Simulation summary

crystal & space group & system & method & result \\
\hline
trigonal MoHfN$_{2}$ & P$\bar{3}$m1 & - & MACE-MPA-0 (machine-learned potential) & mean atomic volume 11 A^3/atom \\
Zr2CN & R-3m & - & WC & near-Fermi-level density of states (DOS, window half-width ≈ 0.2 eV) 0.257 states/eV per atom; mean carrier speed at the Fermi energy 8.037 10⁵ m/s \\
hexagonal ZnMgSe$_{2}$ & P6$_{3}$mc & pressurized to 2 GPa & HSE06@PBE & computed energy gap 2.9 eV \\
monoclinic TaScSr$_{2}$O$_{6}$ & C2/c & (001) biaxial strain, ε = +0.5% & r2SCAN+D3(BJ) & mean atomic volume 13 A^3/atom \\